Simulation summary

Within HSE06 hybrid DFT, La<sub>2</sub>PtPdP<sub>2</sub> (P-6m2, hexagonal) (-2% (0001) biaxial strain) is found to have a lowest ω<sub>opt</sub>(Γ) (< 0 if imaginary) of 56.99 cm⁻¹.
TiIrAs (P-62m, hexagonal) was studied in DFT (PBEsol), where its lowest ω<sub>opt</sub>(Γ) (< 0 if imaginary) equals 55.76 cm⁻¹.
Within r2SCAN meta-GGA, NbV<sub>4</sub>W (F-43m, cubic) is found to have a lowest ω<sub>opt</sub>(Γ) (< 0 if imaginary) of 165.1 cm⁻¹.
Zr<sub>2</sub>TiPd<sub>2</sub>In<sub>3</sub> (Amm2, orthorhombic) was studied in PET-OMat-S (machine-learned potential), where its lowest ω<sub>opt</sub>(Γ) (< 0 if imaginary) equals 74.78 cm⁻¹.